r2SCAN + Boltzmann transport with a constant mean free path gives orthorhombic Zr3NiO (Cmcm) (DFT-r2SCAN optimised structure, a_0 < c_0 < b_0) (remark: this method missed its lab check; a component's sign depends on the scattering that is assumed) an ordinary weak-field Hall coefficient at 295 K (negative if electron-like) (field along a) of -1.96 ×10⁻¹⁰ m³/C, an ordinary weak-field Hall coefficient at 295 K (negative if electron-like) (field along b) of -3.52 ×10⁻¹⁰ m³/C, an ordinary weak-field Hall coefficient at 295 K (negative if electron-like) (field along c) of 0.558 ×10⁻¹⁰ m³/C and an ordinary weak-field Hall coefficient at 295 K (negative if electron-like) (averaged over directions) of -1.64 ×10⁻¹⁰ m³/C. HSE06 + Boltzmann transport with a constant relaxation time gives CaCu5-type YCu5 (P6/mmm) (r2SCAN structure) (remark: the same calculation in r2SCAN missed its lab check on Hall coefficients for a constant mean free path; so anisotropic that a polycrystal's value can lie far from the mean) an ordinary weak-field Hall coefficient at 295 K (negative if electron-like) (field along a) of -1.18 ×10⁻¹⁰ m³/C, an ordinary weak-field Hall coefficient at 295 K (negative if electron-like) (field along c) of -4.88 ×10⁻¹⁰ m³/C and an ordinary weak-field Hall coefficient at 295 K (negative if electron-like) (averaged over directions) of -2.42 ×10⁻¹⁰ m³/C. r2SCAN + Boltzmann transport with a constant relaxation time gives monoclinic NiBi2 (C2/m) (r2SCAN-relaxed structure, b < c < a) (remark: this method missed its lab check on Hall coefficients for a constant mean free path; the mean Hall coefficient's sign depends on the scattering that is assumed) an ordinary weak-field Hall coefficient at 295 K (negative if electron-like) (averaged over directions) of 0.083 ×10⁻¹⁰ m³/C. LAK + Boltzmann transport with a constant mean free path gives orthorhombic I (Immm) (r2SCAN-optimized geometry with lattice parameters a < b < c) (remark: the same calculation in r2SCAN missed its lab check; without dispersion, so weakly bound layers or chains may lie too far apart; the lattice has imaginary phonons at 295 K in one or more functionals; a component's sign depends on the scattering that is assumed; so anisotropic that a polycrystal's value can lie far from the mean; numerically unsure, as it hardly conducts in one direction) an ordinary weak-field Hall coefficient at 295 K (negative if electron-like) (field along a) of 13.1 ×10⁻¹⁰ m³/C, an ordinary weak-field Hall coefficient at 295 K (negative if electron-like) (field along b) of -0.294 ×10⁻¹⁰ m³/C, an ordinary weak-field Hall coefficient at 295 K (negative if electron-like) (field along c) of 2.42 ×10⁻¹⁰ m³/C and an ordinary weak-field Hall coefficient at 295 K (negative if electron-like) (averaged over directions) of 5.08 ×10⁻¹⁰ m³/C. r2SCAN + SOC + Boltzmann transport with a constant relaxation time predicts that La2Ni3 (Cmce) (r2SCAN structure, axes a < c < b) (remark: the same calculation in r2SCAN missed its lab check on Hall coefficients for a constant mean free path; the mean Hall coefficient's sign depends on the scattering that is assumed) has an ordinary weak-field Hall coefficient at 295 K (negative if electron-like) (field along a) of 1.55 ×10⁻¹⁰ m³/C, an ordinary weak-field Hall coefficient at 295 K (negative if electron-like) (field along b) of 4.39 ×10⁻¹⁰ m³/C, an ordinary weak-field Hall coefficient at 295 K (negative if electron-like) (field along c) of -1.10 ×10⁻¹⁰ m³/C and an ordinary weak-field Hall coefficient at 295 K (negative if electron-like) (averaged over directions) of 1.61 ×10⁻¹⁰ m³/C. r2SCAN + Boltzmann transport with a constant relaxation time predicts that tetragonal HfNi2Si2 (I4/mmm) (structure optimized with r2SCAN) (remark: this method missed its lab check on Hall coefficients for a constant mean free path) has an ordinary weak-field Hall coefficient at 295 K (negative if electron-like) (field along a) of 1.24 ×10⁻¹⁰ m³/C, an ordinary weak-field Hall coefficient at 295 K (negative if electron-like) (field along c) of 0.353 ×10⁻¹⁰ m³/C and an ordinary weak-field Hall coefficient at 295 K (negative if electron-like) (averaged over directions) of 0.947 ×10⁻¹⁰ m³/C. PBEsol + Boltzmann transport with a constant mean free path gives tetragonal CsCu4Se3 (P4/mmm) (structure optimized with r2SCAN) (remark: the same calculation in r2SCAN missed its lab check; so anisotropic that a polycrystal's value can lie far from the mean) an ordinary weak-field Hall coefficient at 295 K (negative if electron-like) (field along a) of 13.7 ×10⁻¹⁰ m³/C, an ordinary weak-field Hall coefficient at 295 K (negative if electron-like) (field along c) of 8.12 ×10⁻¹⁰ m³/C and an ordinary weak-field Hall coefficient at 295 K (negative if electron-like) (averaged over directions) of 11.8 ×10⁻¹⁰ m³/C. r2SCAN + SOC + Boltzmann transport with a constant relaxation time predicts that orthorhombic BaCd2 (Imma) (r2SCAN-optimized geometry with lattice parameters a < b < c) (remark: the same calculation in r2SCAN missed its lab check on Hall coefficients for a constant mean free path; the mean Hall coefficient's sign depends on the scattering that is assumed) has an ordinary weak-field Hall coefficient at 295 K (negative if electron-like) (field along a) of 0.607 ×10⁻¹⁰ m³/C, an ordinary weak-field Hall coefficient at 295 K (negative if electron-like) (field along b) of 15.8 ×10⁻¹⁰ m³/C, an ordinary weak-field Hall coefficient at 295 K (negative if electron-like) (field along c) of 4.61 ×10⁻¹⁰ m³/C and an ordinary weak-field Hall coefficient at 295 K (negative if electron-like) (averaged over directions) of 7.00 ×10⁻¹⁰ m³/C. PBEsol + Boltzmann transport with a constant relaxation time predicts that tetragonal Pd5HgP (P4/mmm) (structure optimized with r2SCAN) (remark: the same calculation in r2SCAN missed its lab check on Hall coefficients for a constant mean free path; the mean Hall coefficient's sign depends on the scattering that is assumed) has an ordinary weak-field Hall coefficient at 295 K (negative if electron-like) (field along a) of 0.136 ×10⁻¹⁰ m³/C, an ordinary weak-field Hall coefficient at 295 K (negative if electron-like) (field along c) of -1.85 ×10⁻¹⁰ m³/C and an ordinary weak-field Hall coefficient at 295 K (negative if electron-like) (averaged over directions) of -0.527 ×10⁻¹⁰ m³/C. HSE06 + Boltzmann transport with a constant relaxation time gives cubic OsAl (Pm-3m) (structure optimized with r2SCAN) (remark: the same calculation in r2SCAN missed its lab check on Hall coefficients for a constant mean free path) an ordinary weak-field Hall coefficient at 295 K (negative if electron-like) of 1.53 ×10⁻¹⁰ m³/C. PBEsol + Boltzmann transport with a constant mean free path gives tetragonal YCuP2 (P4/nmm) (structure optimized with r2SCAN) (remark: the same calculation in r2SCAN missed its lab check; the mean Hall coefficient's sign depends on the scattering that is assumed; so anisotropic that a polycrystal's value can lie far from the mean) an ordinary weak-field Hall coefficient at 295 K (negative if electron-like) (field along a) of 0.024 ×10⁻¹⁰ m³/C, an ordinary weak-field Hall coefficient at 295 K (negative if electron-like) (field along c) of 1.65 ×10⁻¹⁰ m³/C and an ordinary weak-field Hall coefficient at 295 K (negative if electron-like) (averaged over directions) of 0.565 ×10⁻¹⁰ m³/C. LAK + Boltzmann transport with a constant mean free path predicts that LaNiIn4 (Cmcm) (r2SCAN structure, axes a < c < b) (remark: the same calculation in r2SCAN missed its lab check; a component's sign depends on the scattering that is assumed) has an ordinary weak-field Hall coefficient at 295 K (negative if electron-like) (field along a) of -0.417 ×10⁻¹⁰ m³/C, an ordinary weak-field Hall coefficient at 295 K (negative if electron-like) (field along b) of 3.50 ×10⁻¹⁰ m³/C, an ordinary weak-field Hall coefficient at 295 K (negative if electron-like) (field along c) of 4.81 ×10⁻¹⁰ m³/C and an ordinary weak-field Hall coefficient at 295 K (negative if electron-like) (averaged over directions) of 2.63 ×10⁻¹⁰ m³/C. HSE06 + Boltzmann transport with a constant mean free path predicts that hexagonal SnTa3S6 (P6_3/mcm) (structure optimized with r2SCAN) (remark: the same calculation in r2SCAN missed its lab check; so anisotropic that a polycrystal's value can lie far from the mean) has an ordinary weak-field Hall coefficient at 295 K (negative if electron-like) (field along a) of 10.4 ×10⁻¹⁰ m³/C, an ordinary weak-field Hall coefficient at 295 K (negative if electron-like) (field along c) of 15.8 ×10⁻¹⁰ m³/C and an ordinary weak-field Hall coefficient at 295 K (negative if electron-like) (averaged over directions) of 12.2 ×10⁻¹⁰ m³/C. PBEsol + Boltzmann transport with a constant relaxation time gives cubic Ru3Sn7 (Im-3m) (structure optimized with r2SCAN) (remark: the same calculation in r2SCAN missed its lab check on Hall coefficients for a constant mean free path) an ordinary weak-field Hall coefficient at 295 K (negative if electron-like) of 10.0 ×10⁻¹⁰ m³/C. r2SCAN + SOC + Boltzmann transport with a constant relaxation time gives Cu2Cd Laves phase (P63/mmc) (r2SCAN structure) (remark: the same calculation in r2SCAN missed its lab check on Hall coefficients for a constant mean free path) an ordinary weak-field Hall coefficient at 295 K (negative if electron-like) (field along a) of -2.17 ×10⁻¹⁰ m³/C, an ordinary weak-field Hall coefficient at 295 K (negative if electron-like) (field along c) of -1.69 ×10⁻¹⁰ m³/C and an ordinary weak-field Hall coefficient at 295 K (negative if electron-like) (averaged over directions) of -2.01 ×10⁻¹⁰ m³/C. PBEsol + Boltzmann transport with a constant relaxation time predicts that orthorhombic Li2Ga (Cmcm) (geometry optimized at the r²SCAN level, axis convention c < a < b) (remark: the same calculation in r2SCAN missed its lab check on Hall coefficients for a constant mean free path; a component's sign depends on the scattering that is assumed) has an ordinary weak-field Hall coefficient at 295 K (negative if electron-like) (field along a) of 1.47 ×10⁻¹⁰ m³/C, an ordinary weak-field Hall coefficient at 295 K (negative if electron-like) (field along b) of 0.414 ×10⁻¹⁰ m³/C, an ordinary weak-field Hall coefficient at 295 K (negative if electron-like) (field along c) of 0.216 ×10⁻¹⁰ m³/C and an ordinary weak-field Hall coefficient at 295 K (negative if electron-like) (averaged over directions) of 0.701 ×10⁻¹⁰ m³/C.